{"compound": "α-cristobalite SiO2(101) with 4.9 single silanols per nm²", "system": "band of the Mo-C stretch of C bonded to Mo and O (mixed with the skeletal bend at C bonded to Mo and O; the higher in wavenumber of 2 such; one mode per cell) at the reacting site after the step Mo(CO)6 → Mo(CO)5* + CO, 1.6 nm² cell", "method": "r2SCAN+rVV10", "remark": "the product may have lower forms", "average length of the stretching bonds [Å]": 1.960, "longitudinal interatomic force constant (Cartesian IFC) of the bond [eV/Å²]": 13.5, "proportion of the band due to the named motion [%]": 77}
{"compound": "clean Ru(0001) surface", "system": "band of the antisymmetric N-C stretch of CH3 bonded to N (mixed with the rock of CH3 bonded to N; skeletal bend at Ru bonded to N and 9 Ru; one mode per cell) at the reacting site before the step NMe2* + H* → HNMe2 (earlier: HNMe2 dissociates at a bond to H), cell area 1.0 nm²", "method": "DFT (PBEsol)", "average length of the stretching bonds [Å]": 1.457}
{"compound": "β-Si₃N₄(0001) with surface densities of 6.0 nm⁻² for NH₂ and 6.0 nm⁻² for NH", "system": "band of the antisymmetric C-H stretch of CH3 bonded to Si (6 modes per cell) at the reacting site after the step N-H* + SiMe3Cl → N-SiMe3* + HCl, cell area 1.5 nm²", "method": "rev-vdW-DF2", "remark": "the product may have lower forms", "average length of the stretching bonds [Å]": 1.103}
{"compound": "InGaZnO₄ (amorphous, surface OH: 6.9 nm⁻²)", "system": "band of the Ga-O stretch of OH bonded to Ga (mixed with the bend of OH bonded to two Zn; the lower in wavenumber of 2 such; one mode per cell), cell area 1.2 nm²", "method": "DFT (PBEsol)", "remark": "one small patch, and a learned potential made the glass", "average length of the stretching bonds [Å]": 1.829}
{"compound": "hydroxyl-covered (0001) face of alpha-Al₂O₃ with 15.3 bridged OH groups/nm²", "system": "band of the O-H stretch of OH bonded to two Al (the higher in wavenumber of 2 such; 2 modes per cell) at the reacting site before the step O-H* + O-HfCl3* → (O)2HfCl2* + HCl (earlier: HfCl4 binds at O-H and loses Cl as HCl), cell area 1.4 nm²", "method": "DFT (PBEsol)", "average length of the stretching bonds [Å]": 0.968}
{"compound": "bare Mo(110)", "system": "band of the Hf-Cl stretch of Cl bonded to Hf (one mode per cell) at the reacting site after the step HfCl4 → HfCl3* + Cl*, 1.1 nm² cell", "method": "DFT (PBEsol)", "remark": "the product may have lower forms", "average length of the stretching bonds [Å]": 2.328}
{"compound": "HfO₂(1̄11) (monoclinic, hydroxylated, terminal OH 2.3/nm², bridging OH 2.3/nm²)", "system": "band of the symmetric C-H stretch of CH3 bonded to O (3 modes per cell) at the reacting site after the step O-H* + Hf(OMe)4 → O-Hf(OMe)3* + MeOH, cell area 1.3 nm²", "method": "DFT (PBEsol)", "remark": "the product may have lower forms", "average length of the stretching bonds [Å]": 1.106}
{"compound": "chlorine-covered 2×1 silicon (001) surface", "system": "band of the Ge-Cl stretch of Cl bonded to Ge (one mode per cell) at the reacting site before the step GeH4(g) + Cl* → GeH3* + HCl(g) (at a surface Ge atom next to Si), cell area 2.4 nm²", "method": "DFT (PBEsol)", "average length of the stretching bonds [Å]": 2.167}
{"compound": "clean Si0.75Ge0.25(001)-2×1", "system": "band of the symmetric Si-H stretch of SiH2 bonded to Si (one mode per cell) at the reacting site after the step Si2H6(g) → Si2H5* + H* (at the two atoms of one dimer (bare Si and bare Si)), cell area 2.4 nm²", "method": "r2SCAN+rVV10", "remark": "the product may have lower forms", "average length of the stretching bonds [Å]": 1.484, "longitudinal interatomic force constant (Cartesian IFC) of the bond [eV/Å²]": 16.7}
{"compound": "Ge(110) slab with H atoms on the remaining surface sites", "system": "band of the symmetric Si-H stretch of SiH3 bonded to Ge (one mode per cell) at the reacting site before the step SiH3* → SiH* + H2(g) (at two bonded surface atoms (Ge-SiH3 and Ge-H)), cell area 1.4 nm²", "method": "rev-vdW-DF2", "average length of the stretching bonds [Å]": 1.497}
{"compound": "Si0.5Ge0.5(100)-(2×1), with one H on each dimer atom", "system": "band of the Ge-H stretch of GeH bonded to three Si (one mode per cell) at the reacting site after the step Si-H* + MoO2Cl2 → Si-MoO2Cl* + HCl, 1.2 nm² cell", "method": "DFT (PBEsol)", "remark": "one random arrangement of the alloy; the product may have lower forms", "average length of the stretching bonds [Å]": 1.543}